Calculated properties

Within HSE06, of the electrons alone, at long wavelengths, tetragonal LaAsO4 (No. 141) is found to have a n_max − n_min of 0.106 and an index of refraction (n) of 1.789.